According to ωB97M-V/C-PCM//B3LYP-D4 with no outer waters and a literature proton hydration energy, the aqueous deprotonation with ligand loss [Bi(C₆H₆O₇)(H₂O)₅]⁺ → [Bi(C₆H₅O₇)(H₂O)₄] + H₂O + H⁺ (ligand, in any protonation state: citrate) (remark: the same calculation in ωB97M-V/SMD missed its lab check) has an acidity constant pK_a at 25 °C of -6.1. According to LC-ωPBE-D3(BJ)/SMD//B3LYP-D4 with no outer waters and a literature proton hydration energy, the reaction [Bi(HSO₄)(H₂O)₇]²⁺ ⇌ [Bi(SO₄)(H₂O)₆]⁺ + H₂O + H⁺ in aqueous solution (ligand, in any protonation state: sulfate) (remark: the same calculation in ωB97M-V/SMD missed its lab check; the method's mean absolute error on like measurements is 4.1 log units) has an acidity constant pK_a at 25 °C of -5.1. At the PBE0-D3(BJ)/SMD//B3LYP-D4 with 12 explicit outer waters level, the aqueous equilibrium [Sr(C2H4NO2)(H2O)7]⁺ ⇌ [Sr(C2H4NO2)(OH)(H2O)6] + H⁺ (ligand, in any protonation state: glycinate) (remark: the same calculation in ωB97M-V/SMD missed its lab check; the method's mean absolute error on like measurements is 2.2 log units) shows an acidity constant pK_a at 25 °C of 6.5. At the LC-ωPBE-D3(BJ)/SMD//B3LYP-D4 with no outer waters and a literature proton hydration energy level, the aqueous equilibrium [As(C3H3O4)(OH)2] ⇌ [As(C3H2O4)(OH)2]⁻ + H⁺ (ligand, in any protonation state: malonate) (remark: the same calculation in ωB97M-V/SMD missed its lab check; the method's mean absolute error on like measurements is 4.1 log units) shows an acidity constant pK_a at 25 °C of 8.2.